DFT results

r²SCAN predicts that monoclinic Ni2Sr2Zn3 in C2/m has an EFG tensor eigenvalue V_zz for Sr of -8.50 ×10²¹ V/m², a η of the EFG at Sr of 0.58, a Sr quadrupolar coupling constant C_Q (absolute value) of 62.7 MHz, a highest Sr NQR frequency of 10.2 MHz, an EFG tensor eigenvalue V_zz for Ni of 4.29 ×10²¹ V/m² and a η of the EFG at Ni of 0.68.